formula; case; theory; remark; site-to-site standard deviation of the formation energy E_f in the 0 charge state (sites beside voids) [eV]; site-to-site standard deviation of the formation energy E_f in the -1 charge state (sites beside voids) [eV]; site-to-site standard deviation of the formation energy E_f in the -2 charge state (sites beside voids) [eV]
(O2)_i in a-GaZnO (Ga:Zn = 1:2); EF = EC, O2 gas reference; DD-PBE0; "a learned potential made the glass; not checked against measurements, and a related check on crystals missed; without dispersion"; 0.33; 0.38; 0.37